transition-state theory on r2SCAN+rVV10 gives bis(tert-butylimido)bis(dimethylamido)molybdenum adsorbed on a full inhibitor layer of (dimethylamino)trimethylsilane (bound by SiMe3(NMe2) + H* → SiC3H9* + C2H7N; 2.8 per nm²), less one molecule per cell, on amorphous SiO2 with 4.1 OH per nm² (1.45 nm² cell) (remark: not checked against measurements; one patch of a glass that a learned potential made; the slab has a lower form; with estimated vibrations) a log10 k_des (k_des in s⁻¹) for desorption of the intact molecule at 150 °C of 12.2.
transition-state theory on optB88-vdW//r2SCAN+rVV10 predicts that tetrakis(dimethylamido)molybdenum adsorbed on a full inhibitor layer of bis(dimethylamino)dimethylsilane (bound by SiMe2(NMe2)2 → SiC6H17N2* + ½ H2; 2.0 per nm²) on clean (110) surface of molybdenum (simulation cell cross-section 1.54 nm²) (remark: not checked against measurements; its electronic state is in doubt; with estimated vibrations) has a log10 k_des (k_des in s⁻¹) for desorption of the intact molecule at 150 °C of 11.4 and a log10 k_des (k_des in s⁻¹) for desorption of the intact molecule at 250 °C of 12.8.
transition-state theory on optB88-vdW//r2SCAN+rVV10 gives H2 adsorbed on MoF5* + F* on a-HfO2 (from MoF6, 6.7 OH/nm², one O moved from the surface to Mo on relaxation) (simulation cell cross-section 1.19 nm²) (remark: not checked against measurements; one patch of a glass that a learned potential made; the precursor's own reaction is doubtful) a log10 k_des (k_des in s⁻¹) for desorption of the intact molecule at 250 °C of 13.0, a log10 k_des (k_des in s⁻¹) for desorption of the intact molecule at 350 °C of 13.0 and a log10 k_des (k_des in s⁻¹) for desorption of the intact molecule at 450 °C of 12.9.
transition-state theory on rev-vdW-DF2//r2SCAN+rVV10 predicts that H2 adsorbed on Cu2O(100) model of the Cu native oxide, with 5.6 bridging OH sites per nm² (simulation cell cross-section 1.43 nm²) (remark: not checked against measurements) has a log10 k_des (k_des in s⁻¹) for desorption of the intact molecule at 150 °C of 12.5, a log10 k_des (k_des in s⁻¹) for desorption of the intact molecule at 250 °C of 12.4, a log10 k_des (k_des in s⁻¹) for desorption of the intact molecule at 350 °C of 12.4 and a log10 k_des (k_des in s⁻¹) for desorption of the intact molecule at 450 °C of 12.3.
transition-state theory on ωB97M-V//r2SCAN+rVV10 predicts that HfCl4 adsorbed on a full inhibitor layer of acetylacetone (enol) (bound by Hacac + OH* → C5H7O2* + H2O; 3.0 per nm²) on hydroxylated m-ZrO2(-111) with 4.5 bridging OH/nm² (simulation cell cross-section 1.33 nm²) (remark: not checked against measurements; the adsorbed precursor has a lower state, perhaps behind a barrier; with estimated vibrations) has a log10 k_des (k_des in s⁻¹) for desorption of the intact molecule at 150 °C of 12.8.
transition-state theory on ωB97M-V//r2SCAN+rVV10 predicts that tricarbonyl(trimethylenemethane)ruthenium adsorbed on a full inhibitor layer of bis(dimethylamino)dimethylsilane (bound by SiMe2(NMe2)2 + H* → SiC4H12N* + C2H7N; 3.1 per nm²), less one molecule per cell, on non-crystalline Ta2O5 with 4.7 surface OH groups per square nanometer (simulation cell cross-section 1.27 nm²) (remark: not checked against measurements; one patch of a glass that a learned potential made; the slab has a lower form; with estimated vibrations) has a log10 k_des (k_des in s⁻¹) for desorption of the intact molecule at 150 °C of 12.2.
transition-state theory on optB88-vdW//r2SCAN+rVV10 gives tricarbonyl(trimethylenemethane)ruthenium adsorbed on a full inhibitor layer of aniline (bound by aniline → C6H6N* + ½ H2; 4.5 per nm²), less one molecule per cell, on pristine TiN(100) (simulation cell cross-section 1.78 nm²) (remark: not checked against measurements; with estimated vibrations) a log10 k_des (k_des in s⁻¹) for desorption of the intact molecule at 150 °C of 12.4.
transition-state theory on optB88-vdW//r2SCAN+rVV10 predicts that tetrakis(tert-butoxo)hafnium adsorbed on a full inhibitor layer of butanethiol (bound by BuSH → C4H9S* + ½ H2; 6.1 per nm²), less one molecule per cell, on bare Cu(111) (1.48 nm² cell) (remark: not checked against measurements; with estimated vibrations) has a log10 k_des (k_des in s⁻¹) for desorption of the intact molecule at 150 °C of 7.5, a log10 k_des (k_des in s⁻¹) for desorption of the intact molecule at 250 °C of 10.1 and a log10 k_des (k_des in s⁻¹) for desorption of the intact molecule at 350 °C of 11.8.